First-principles data

HSE06 predicts that a Te_Mo center in majindeite (Mg2Mo3O8) (1 in 6) (remark: doubtful: a label or description may not fit the structure that was computed) has a calculated widest gap near the Fermi level of 0.209 eV and a calculated gap between filled and empty levels of 0.000 eV. PET-OMat-S (machine-learned potential) predicts that a (11-20)-oriented TlCdSbCl6 surface (space group P312) (3.4 Å film) has a surface energy of 0.13 J/m². HSEsol gives a freestanding sheet of HfZrNbS6 (space group P312) (2 layers) a work function of 5.47 eV. PBEsol gives a (001)-oriented ZnSi2O5 surface (space group Cmcm) (4.9 Å film) an electron affinity of 4.68 eV. SCAN+rVV10 gives CaTi2Ga4 (space group I4/mmm) a density of states within about 0.2 eV of the Fermi level of 0.799 states/eV per atom. PBEsol gives a neutral O vacancy in UV2O6 (space group P-31m) (27-atom cell) (remark: doubtful) a density of states within about 0.4 eV of the Fermi level of 0.783 states/eV per atom and a spin polarisation near the Fermi level of 83.78 %. LDA gives a V_Al^0 center in LaTi2AlO6 (space group Pmc2_1) (40-atom cell) a density of states within about 0.4 eV of the Fermi level of 0.423 states/eV per atom. PBEsol predicts that a (010)-oriented YInSe3 surface (space group P2_1/m) (6.2 Å film) has an ionization potential of 5.07 eV.